Relaxed structures from a DFT study of the aqueous cleavage of the Si-Si bond of Si(SiH3)(OH)2-SiH3 (a cluster model of silicon) by F⁻; 4 further explicit waters

They can include metastable forms and fragments. Learned potentials proposed many of the starting structures.

The reactants' complex (1 F, 16 H, 6 O and 3 Si atoms, charge -1, singlet), relaxed in B3LYP-D4 in a continuum of water:
26
pbc="F F F"
O -0.641 -1.693 0.116
Si -1.544 -0.592 -0.711
O -1.639 0.874 0.047
Si -3.74 -1.434 -0.76
Si -0.693 -0.31 -2.898
F 1.857 -1.396 0.323
O 0.565 2.321 0.376
O 2.604 0.84 -0.731
O 1.985 -0.75 2.826
O 1.032 1.794 3.044
H 0.363 -1.577 0.176
H -0.807 1.427 0.141
H -3.783 -2.75 -1.456
H -4.278 -1.623 0.616
H -4.649 -0.506 -1.487
H -1.586 0.579 -3.693
H -0.619 -1.618 -3.608
H 0.67 0.29 -2.918
H 0.744 2.197 1.34
H 1.304 1.837 -0.07
H 2.484 0.769 -1.69
H 2.335 -0.052 -0.368
H 2.908 -0.838 3.106
H 1.975 -1.017 1.862
H 1.734 2.346 3.42
H 1.418 0.881 2.996

The products' complex (1 F, 16 H, 6 O and 3 Si atoms, charge -1, singlet), relaxed in B3LYP-D4 in a continuum of water:
26
pbc="F F F"
O -1.174 -0.416 1.278
Si -1.525 -1.167 -0.146
O -1.391 -0.253 -1.434
Si -0.359 -3.2 -0.277
Si 2.066 -0.753 2.057
F -3.097 -1.644 0.042
O -0.688 2.234 1.074
O 1.676 2.48 -0.347
O 0.997 0.582 -2.17
O -2.245 2.24 -1.222
H 1.369 -2.011 2.417
H -1.977 1.277 -1.341
H -0.434 -3.986 0.985
H -0.925 -4.049 -1.363
H 1.08 -2.986 -0.589
H 1.946 -0.503 0.604
H 3.505 -0.89 2.404
H 1.497 0.382 2.821
H 0.203 2.336 0.662
H -0.96 0.557 1.24
H 1.48 1.785 -1.029
H 2.493 2.188 0.084
H 0.894 0.943 -3.063
H 0.081 0.251 -1.909
H -3.206 2.223 -1.098
H -1.307 2.38 0.319

An intermediate (1 F, 16 H, 6 O and 3 Si atoms, charge -1, singlet), relaxed in B3LYP-D4 in a continuum of water:
26
pbc="F F F"
O -1.07 0.191 1.176
Si 0.514 -0.404 0.966
O -0.042 -2.063 0.74
Si 1.767 -0.722 2.934
Si 1.592 -0.338 -1.128
F 1.105 1.39 1.09
O -1.76 2.155 -2.289
O -0.003 3.321 -0.403
O -2.666 -0.189 -1.053
O -1.454 -2.676 -1.494
H -1.093 1.139 1.377
H -0.521 -2.446 1.491
H 1.575 -2.058 3.575
H 1.448 0.3 3.974
H 3.229 -0.598 2.658
H 1.093 0.778 -1.98
H 3.052 -0.094 -0.935
H 1.479 -1.583 -1.942
H -1.139 2.531 -1.627
H -2.064 1.305 -1.896
H 0.443 2.626 0.136
H 0.714 3.767 -0.876
H -2.17 -0.045 -0.213
H -2.308 -1.047 -1.372
H -0.902 -2.499 -0.687
H -0.817 -2.741 -2.221

An intermediate (1 F, 16 H, 6 O and 3 Si atoms, charge -1, singlet), relaxed in B3LYP-D4 in a continuum of water:
26
pbc="F F F"
O -0.861 -1.037 1.487
Si -1.285 -1.798 0.106
O -2.531 -1.037 -0.619
Si 0.549 -2.209 -1.291
Si 2.307 -0.902 2.068
F -1.935 -3.241 0.496
O -1.312 1.753 1.467
O 1.205 2.243 0.412
O 0.254 1.932 -2.126
O -2.246 1.559 -1.179
H 0.151 -1.04 1.729
H -2.45 -0.073 -0.859
H 1.463 -3.212 -0.689
H 0.075 -2.726 -2.604
H 1.298 -0.947 -1.525
H 2.979 0.291 1.381
H 3.3 -1.958 1.599
H 2.897 -0.667 3.453
H 0.339 2.09 0.866
H -1.214 0.785 1.592
H 0.694 2.013 -1.24
H 1.777 1.516 0.72
H -1.371 1.714 -1.626
H 0.608 1.114 -2.508
H -2.915 2.012 -1.714
H -1.775 1.823 0.605
